First-principles data

formula & system & functional & remark & result \\
\hline
gas-phase dissociation Ru(EtCp)Me(CO)2⁻ → Ru(EtCp)Me(CO)⁻ + CO & - & ωB97M-V//ωB97X-D3(BJ) & not checked against measurements & dissociation energy at 0 K 0.71 eV \\
amorphous Ta$_2$O$_5$ with 4.7 OH per 100 Å² of surface & reaction Mo(CO)6 → Mo(CO)5* + CO, A = 1.27 nm² per cell & r2SCAN+rVV10 & not checked against measurements; one patch of a glass that a learned potential made; the slab has a lower form & reaction energy (from the separated reactants to the adsorbed products) -0.25 eV; reaction energy (from the separated reactants to the separated products) 0.06 eV; desorption energy of the gaseous product 0.30 eV \\
Cl at an asymmetric GB (Σ75, misorientation angle 52.2°, planes (3 $\bar{4}$ 0)/(2 $\bar{1}$1 10)) in Mo (bcc) & lowest-energy structure located, 2.69 solutes per nm² & PBEsol & not checked against measurements; the solute changed the boundary's structure & segregation energy from its most stable site in bulk Mo (negative if bound) (mean per solute atom) -2.72 eV \\
an O vacancy near the interface of amorphous HfO2 on amorphous InGaZn4O7 & 0.6 Å into the amorphous InGaZn4O7 from interface 1, at a site bonded to 1 Ga + 1 Hf + 1 Zn & HSE06 & one site in one model; one charge is only metastable; the glass itself may hold the carrier; a nearby site is lower; a lower state of another sort isn't counted; includes a wider rearrangement of the stack; not converged with the cell's size; a lower structure may be missing; this method missed its lab check & transition level above valence band of amorphous InGaZn4O7 (+2/+1) 3.43 eV; transition level below conduction band of amorphous InGaZn4O7 (+2/+1) -0.96 eV; transition level above valence band of amorphous HfO2 (+2/+1) 3.14 eV; transition level below conduction band of amorphous HfO2 (+2/+1) 2.42 eV; transition level above valence band of amorphous InGaZn4O7 (+2/0) 2.98 eV; transition level below conduction band of amorphous InGaZn4O7 (+2/0) -0.50 eV \\
a-InZnO (In:Zn = 1:3) & In atom (bonded to 4 O; to 5 O without the defect; 2.62 Å from the defect) at an O vacancy (charge +2; the missing O was bonded to 1 In and 3 Zn; nearest metals Zn at 1.9 Å, In at 2.6 Å, Zn at 2.7 Å, Zn at 2.7 Å and Zn at 3.1 Å) & LAK on r2SCAN geometries & such values missed their lab check, which had only other elements; a learned potential made the glass & quadrupole coupling C_Q of ¹¹⁵In 247 MHz \\
TiO$_2$ (anatase, 8 f.u. cell, 1 Sn in place of Ti) & unstressed P$\bar{4}$2m structure & r2SCAN+rVV10 & not checked against measurements & share of O in the valence band edge 0.97; share of Ti in the conduction band edge 0.98 \\
clean (0001)-oriented α-Al$_2$O$_3$ surface & O atom (bonded to C and Si, and to Al of the surface) of intact adsorbed SiMe3(OMe), surface concentration Γ = 0.73 nm⁻² & r2SCAN on r2SCAN+rVV10 geometries & at best metastable, as a reacted form is lower & Bader charge of O (ground state) -1.44 e; Bader charge of O (with the core hole, counting its charge) -0.84 e; adsorbate's gain of Bader electrons with the core hole (which overstates the charge transfer) 0.10 \\
isolated B adatom on Ag(111) & - & transition-state theory on r2SCAN+rVV10 & this method missed its lab check on barriers; only a scale, as the barrier is under 3 kT & rate per path of hopping in the easiest direction (25 °C) 1.2e+12 s⁻¹; rate per path of hopping in the easiest direction (100 °C) 1.7e+12 s⁻¹; rate per path of hopping in the easiest direction (250 °C) 2.7e+12 s⁻¹; rate per path of hopping in the easiest direction (400 °C) 3.5e+12 s⁻¹ \\
sixth intermediate in the aqueous cleavage of the Si-N bond of Si(NH2)3-NHSiH3 (a cluster model of silicon nitride) by H2SO4 & 3 further explicit waters, etchant at 1 mol/L, its parts already together, associative path; at this point: adduct & ωB97M-V/SMD//B3LYP-D4 & - & Si-N Wiberg bond order (bond to the leaving group) 0.46; intrinsic atomic orbital charge on the central Si 1.72 e; intrinsic atomic orbital charge on the leaving N -0.93 e \\
Se vacancy with added H near the interface of amorphous HfO2 on monolayer WSe2 & 1L-WSe$_2$ side of interface 1, defect-interface separation 1.6 Å & HISS & one site in one model; the passivant doesn't stay bonded at the defect; its depth differs with its charge; not checked against measurements & binding energy (positive if bound) relative to a free H atom (Fermi level at the VBM of monolayer WSe2) 3.29 eV \\
H-covered diamond(111) & reaction CH3(g) + H* → CH4(g) (abstraction by a radical) at a surface C atom, A = 0.88 nm² per surface cell & r2SCAN+rVV10 & - & Bader charge of the reacting H atom at the transition state 0.13 e \\
low-density a-InGaZnO$_4$ model with ρ = 5.24 g·cm⁻³ & O atom (bonded to 1 In, 1 Ga and 2 Zn; 3.52 Å from the defect) at an O vacancy holding one H (charge +1; as H on metal; the missing O was bonded to 1 In, 1 Ga and 1 Zn; nearest metals In at 2.1 Å, Zn at 2.4 Å, Ga at 3.3 Å, In at 3.5 Å and Zn at 3.7 Å) & LAK on r2SCAN geometries & such values missed their lab check; a learned potential made the glass; includes a lasting rearrangement of the glass & quadrupole coupling C_Q of ¹⁷O 2.60 MHz \\
two-atom system of uncharged N and Kr in free space & state: lowest found, energy reference: free atoms & scalar-relativistic r2SCAN & not checked against measurements & interaction energy (0.9 Å apart) 74.67 eV; interaction energy (1 Å apart) 45.25 eV; interaction energy (1.1 Å apart) 27.64 eV; interaction energy (1.2 Å apart) 17.17 eV; interaction energy (1.3 Å apart) 10.98 eV; interaction energy (1.4 Å apart) 7.310 eV \\
gas-phase reaction ZnCl2(C2H4) → ZnCl2 + C2H4 & - & a collision-limit estimate on ωB97M-V//PBE0-D3(BJ) & not checked against measurements; a ligand is only loosely held; at the collision or kT/h limit & log10 of an upper bound on the high-pressure rate constant in s⁻¹ (300 °C) 13.1; log10 of an upper bound on the high-pressure rate constant in s⁻¹ (400 °C) 13.1 \\
a-InGaZnO (In:Ga:Zn = 10:1:1) & In atom (bonded to 4 O; to 5 O without the defect; 2.71 Å from the defect) at an O vacancy (charge +2; the missing O was bonded to 3 In and 1 Zn; nearest metals Zn at 2.3 Å, In at 2.3 Å, In at 2.4 Å, In at 2.7 Å and Zn at 3.1 Å) & HSE06 on r2SCAN geometries & such values missed their lab check, which had only other elements; a learned potential made the glass & quadrupole coupling C_Q of ¹¹⁵In 284 MHz \\
elementary step cyclo[CCH$_2$CH$_2$CHCHCH$_2$CH$_2$CH]* + O* -> cyclo[CCCH$_2$CH$_2$CHCHCH$_2$CH$_2$]* + OH* on the Ru(0001) surface & - & rev-vdW-DF2 & not checked against measurements & reaction energy (each species adsorbed separately) 0.17 eV \\